Computed values

1. bare Ta(110), O atom (in CO; bonded to C, and to 3 Ta of the surface) of reacted CO2 (split into CO (on Ta) and O (on Ta)), coverage 0.81 per nm²: RPBE ΔSCF on r2SCAN+rVV10 geometries (remark: other products may be lower) EB(O 1s) (EF = 0, calibrated to one experimental line) 532.35 eV
2. zinc-blende GaAs (No. 216), antisite Ga on the As sublattice next to substitutional Zn on the Ga site, charge 0, spin 1/2, about Cs symmetry, nucleus: Ga with 3 As at 2.42 to 2.47 Å and 1 Ga at 2.50 Å, 2.5 Å from the atom with the most spin, mean of 2 alike: HSE06 (remark: probably depends on the cell's size) Voronoi atomic spin population ρ 0.128 electrons, Ns↑ − Ns↓ in the atom's PAW sphere 0.013 electrons, p-orbital spin population in the atom's PAW sphere 0.100 electrons, Nd↑ − Nd↓ in the atom's PAW sphere 0.010 electrons
3. F on O's site in amorphous In-Zn oxide (In:Zn = 5:1), mean over sites: DD-PBE0 (remark: a learned potential made the glass; not checked against measurements; the sites that gave a value needn't be typical; some of the neutral vacancies are shallow in r2SCAN, and may ionise in a larger cell) Fermi level, counted upwards from the conduction band minimum, at which the ion takes two electrons and parts into a neutral O vacancy and a distant ion (charge +1) 0.85 eV
4. hexagonal GeO2, substitutional Al on the Ge site next to substitutional N on the O site, charge +1, spin 1/2, about C1 symmetry, nucleus: Al with 3 O at 1.68 to 1.89 Å and 1 N at 1.94 Å, part of the defect, 1.94 Å from the atom with the most spin: HSE06 ²⁷Al CQ -18.8 MHz, nuclear quadrupole coupling asymmetry η 0.58, Voronoi atomic spin population ρ -0.001 electrons, Ns↑ − Ns↓ in the atom's PAW sphere -0.002 electrons, p-orbital spin population in the atom's PAW sphere -0.002 electrons, Nd↑ − Nd↓ in the atom's PAW sphere 0.001 electrons
5. Au (No. 225), interstitial B atom next to a vacancy: RPBE (remark: not checked against measurements) formation energy above that of the most favorable B site 0.26 eV
6. Hf adatom on Mo(100): r2SCAN+rVV10 (remark: this method missed its lab check on barriers; probably depends on the cell's size; the slab's magnetism may be an artefact) hopping diffusion barrier E_hop along the lowest-barrier direction 0.876 eV, exchange-mechanism migration barrier of the adatom at the surface 1.490 eV
7. HCl adsorbed on Ru/Si-terminated CsCl-type RuSi(110) precovered with 7.2 Cl per nm², 0.97 nm² cell: rev-vdW-DF2 (remark: this method missed its lab check on clean surfaces; an adsorbed state may be short-lived) energy of adsorption (negative = exothermic) -0.39 eV
8. bare monoclinic HfO2(001), F atom (bonded to C; F-C 1.30 Å; one of 2 alike) of intact adsorbed hexafluorobutadiene, coverage 0.95 per nm²: PBEsol ΔSCF on r2SCAN+rVV10 geometries (remark: not checked against measurements; the surface is metastable, as it has a lower form; at best metastable, as a reacted form is lower; a bond of the surface opens) core-level F 1s binding-energy shift relative to F bonded to C in gaseous C4F6, F-C 1.31 Å -0.77 eV
9. polar o-phase (Pca21) HfO2 (100) film with 6 layers of metal ions and vacuum on both sides, polar c direction, nothing adsorbed, each 51 Å² 1×2 cell with 1 O vacancy and 1 Ba in place of Hf, Ba in the top cation plane: r2SCAN+rVV10 (remark: not checked against measurements; the doped film is only metastable) ⟨ECoN⟩ of Ba 4.3, ⟨d_bond⟩ of Ba 2.624 Å, mean Ba Bader charge 1.61 e, min. V_O–Ba spacing 1.94 Å, average change in bond vectors far from the dopants 0.02 Å
10. amorphous In-Ga-Zn oxide (In:Ga:Zn = 1:1:4), Zn atom (bonded to 4 O; 3.37 Å from the defect) at an O vacancy with one H 2.1 Å away (charge -1; as H on metal; the missing O was bonded to 1 Ga and 2 Zn; the metals nearest to the vacant site are Ga at 1.5 Å, Zn at 1.6 Å, Zn at 1.9 Å, Ga at 3.3 Å and Zn at 3.4 Å): HSE06 on r2SCAN geometries (remark: such values missed their lab check; a learned potential made the glass; it may ionize in a larger cell; metals trap two of the electrons, and in HSE06 such forms are almost never as stable as charge +1) zinc-67 quadrupolar coupling C_Q 26.0 MHz
11. rutile TiO2 (P42/mnm), Ni on Ti's site, net spin 1 μB at charge +1 and 0 μB at charge 0: DD-r2SCAN (remark: one charge is never the lowest (negative U); the spin is unsure; the same atoms are lower as another defect; depends on the cell's size; from an extrapolated curve; such values missed their lab check) relaxation energy in charge state +1, from the equilibrium geometry of charge state 0 1.08 eV, Huang–Rhys factor S for relaxation in charge state +1 from the geometry of charge state 0 31
12. SiH4(ads) → SiH3(ads) + H(ads) on Si-terminated tetragonal WSi2(112), CH3-precovered at 4.8 nm⁻², periodic surface cell of 1.24 square nanometres: RPBE//rev-vdW-DF2 (remark: the saddle is mainly another motion than the bond's breaking; it binds differently on the clean surface) coverage-induced shift of the transition-state energy from its clean-surface value, both relative to the gas phase 0.81 eV
13. zinc-blende GaP (F-43m), Si on Ga's site next to Si on Ga's site, charge +1, spin 1/2, about C2v symmetry, nucleus: Ga with 4 P at 2.34 to 2.37 Å, 3.86 Å from the atom with the most spin, mean of 2 alike: HSE06 (remark: the isotropic part lacks core polarization) ⁶⁹Ga A-tensor eigenvalue of least magnitude 227 MHz, middle principal value of A(⁶⁹Ga) by magnitude 230 MHz, principal value of A(⁶⁹Ga) with the greatest magnitude 255 MHz
14. a-CaMgSi2O6, reaction Si-O + NH3 → Si-NH2 + H-O of one molecule with one Si-O bond, minimum over the sampled bonds of this type: r2SCAN+rVV10 (remark: barely checked against measurements; a learned potential made the glass; probably about 0.2 eV too low, to judge by coupled cluster on molecules; the search is unsure in glasses with a metal) energy of the transition state with respect to the separated reactants (free molecule and glass) 1.05 eV
15. amorphous In-Ga-Zn oxide (In:Ga:Zn = 2:1:2), hydroxyl's H at interstitial H (charge +1): r2SCAN (remark: such values missed their lab check, which had only other elements; a learned potential made the glass; some sites aren't minima in HSE06; some sites include a lasting rearrangement of the glass) unsigned quadrupolar coupling C_Q of the ²H nucleus, average of the 6 sites where its oxygen atom has bonds to 2 In and 1 Zn 0.212 MHz, unsigned quadrupolar coupling C_Q of the ²H nucleus, average of the 4 sites where its oxygen atom has bonds to 1 In and 1 Zn 0.230 MHz, unsigned quadrupolar coupling C_Q of the ²H nucleus, average of the 4 sites where its oxygen atom has bonds to 1 In and 2 Zn 0.266 MHz
16. [CrF3(H2O)2]⁻ in aqueous solution, square pyramidal, quintet: ωB97M-V/SMD//B3LYP-D4 with no outer waters minimum chromium–fluorine Wiberg bond index 0.34, greatest Wiberg index W(Cr–F) 0.36, minimum Cr–water Wiberg bond order 0.08, largest Wiberg index between chromium and any aqua ligand 0.21